Computed values

Compound & Space group & Case & Theory & Remark & Result \\
\hline
rhombohedral Mg₃SeO₆ & R3̄ & - & GGA-PBEsol & doubtful & harmonic mean of the directional hole effective masses 3.710 mₑ \\
(010) monoclinic Al₃GaPSb₃ surface & Cm & 8.5 Å thick film & PW91 & - & VBM depth below vacuum 4.8 eV \\
rock-salt TiN & Fm-3m & (001) surface, 8.4 Å film & vdW-DF & doubtful: it includes the strain energy of another functional's geometry & surface energy per unit area 1.3 J/m2 \\
rhombohedral Cr₂S₃ & R3̄ & neutral point defect V_Cr (site 3 of 3), supercell size: 30 atoms & LDA & - & average outward displacement of the defect's nearest neighbors -0.043 Å; maximum atomic displacement in the host lattice 0.116 Å \\
tetragonal MoWGeSi₃ & P4mm & neutral point defect Si_Ge, 24-atom supercell, referenced to the pure elements & LDA & - & E_form -0.6 eV \\
trigonal Ge₂SiC & P3m1 & - & SCAN & - & electronic density of states near the Fermi level (within about 0.4 eV) 0.133 states/eV per atom \\
monoclinic VMn₂PO₇ & Cm & - & GGA-PBE & - & net magnetic moment μ 0.9 Bohr magnetons per atom \\
ZnGeCSe & R3m & - & PET-OMAD-S (machine-learned potential) & - & ΔH_f 0.2 eV/atom \\
(001) orthorhombic MoW₂ surface & Fmmm & 20.0 Å thick film & PW91 & - & electronic density of states near the Fermi level (within about 0.2 eV) 0.638 states/eV per atom \\
Sc6Al3InN10 & Amm2 & - & r²SCAN & - & electron effective mass m* 0.30 mₑ \\
(112̄0) rhombohedral CdGeN₂ surface & R3m & 8.4 Å thick film & LDA & - & electron affinity (EA) 5.3 eV \\
monoclinic B₄N₃P & Cm & point defect Si_B (next to 2 N), on 1 of 16 sublattice sites & r2SCAN+rVV10 & doubtful: it includes the strain energy of another functional's geometry & substitutional energy 5.0 eV \\
Y2Al4InGaN8 & C2/m & - & LDA & - & calculated band gap 0.7 eV \\
(010) orthorhombic GeSiO₄ surface & Cmmm & 6.1 Å thick film & r²SCAN & - & calculated band gap 3.2 eV \\
FeCo & - & (001)-oriented slab, ~8 Å slab cut parallel to the {110} planes of the cubic parent structure & r²SCAN & - & net magnetic moment μ 2.4 Bohr magnetons per atom \\
tetragonal CdSrGeTe₄ & P4̄2m & - & PET-OMat-S+D3(BJ) (machine-learned potential) & - & ΔH_f -0.6 eV/atom \\
hexagonal CdMgCaS₃ & P6̄2m & - & BLYP & - & ΔH_f -1.4 eV/atom \\
tetragonal Ta₄N₅ & I4/m & neutral point defect Nᵢ, tantalum-rich, 36 atoms/cell & PET-MAD-S 1.6 (machine-learned potential) & - & E_form 4.8 eV \\
(110) tetragonal Ni₂PdCo₂ surface & I4mm & 7.1 Å thick film & r²SCAN & - & vacuum work function 4.7 eV \\
Cr & - & (111)-oriented slab, ~11 Å thick & WC & - & electronic density of states near the Fermi level (within about 0.2 eV) 1.006 states/eV per atom \\
tetragonal AlGa₂P₃ & I4̄m2 & - & GGA-PBEsol & - & highest Γ-point phonon frequency of the simulation cell 444.7 1/cm \\
SnZnSe2 & R3m & sheet, 2 layers & LDA & doubtful & electron affinity (EA) 4.2 eV \\
(101̄0) trigonal ZrCs₂F₆ surface & P3̄m1 & 21.4 Å thick film & HSE06@PBE & - & VBM depth below vacuum 9.1 eV \\
L10 FePt & P4/mmm & (101) surface, 17.5 Å film & GGA-PBEsol & - & net magnetic moment μ 1.6 Bohr magnetons per atom \\
(010) orthorhombic MoW surface & Imma & 4.4 Å thick film & GGA-PBE & - & electronic density of states near the Fermi level (within about 0.2 eV) 1.047 states/eV per atom \\
Sn₂ZrS₆ & - & neutral point defect V_Sn in a sheet, supercell size: 27 atoms & GGA-PBE & doubtful & electron affinity (EA) 5.3 eV \\
hexagonal Mo₃WS₈ & P6̄m2 & neutral point defect V_Mo (site 1 of 2), supercell size: 48 atoms & HSE & doubtful: the moment doesn't fit the electron count, so bands are partly filled on this k-mesh & total magnetization of the cell 1.5 μB; maximum site-projected spin moment 0.187 μB \\
(001) tetragonal PaC₂ surface & I4/mmm & 12.2 Å thick film & LDA & - & electronic density of states near the Fermi level (within about 0.2 eV) 0.963 states/eV per atom \\
trigonal GaIn₃Se₃S & P3m1 & neutral point defect Se_S, 32-atom supercell, referenced to the pure elements & r2SCAN+D3(BJ)-ATM & doubtful: it includes the strain energy of another functional's geometry & E_form 0.2 eV \\
orthorhombic Al₂Co₃GeO₈ & Imm2 & neutral point defect V_O (next to 2 Al and 2 Co), supercell size: 28 atoms & GGA-PBEsol & doubtful & electronic density of states near the Fermi level (within about 0.4 eV) 0.481 states/eV per atom; spin polarization P close to the Fermi level 1.31 % \\
trigonal Pb₃C₂Ge & P3m1 & point defect B_C (site 2 of 2), B doping level: 25% & r²SCAN & - & lattice parameter a 3.945 Å; c 10.21 Å; average bond length at the dopant site (4 nearest neighbors) 2.360 Å; volume change per atom 0.256 % \\
(001) monoclinic Al₄GeO₈ surface & C2/m & 22.8 Å thick film & GGA-PBE & - & mean distance to the closest neighbouring atom 1.805 Å; film thickness measured between the outermost atomic centers 22.06 Å; closest atom–atom distance 1.725 Å \\